Calculated properties

We ran DFT (r2SCAN) on cubic diamond (Fd-3m) with 0.781% substitution of C by Sb (dopant density 1.4×10²¹ cm⁻³) (periodic charge-neutral doping, pristine r2SCAN lattice constants) and found that its mean linear strain ε_lin if the fixed-cell constraint were released is 0.859 % and its linear lattice dilation per unit dopant density is 6.20 Å^3.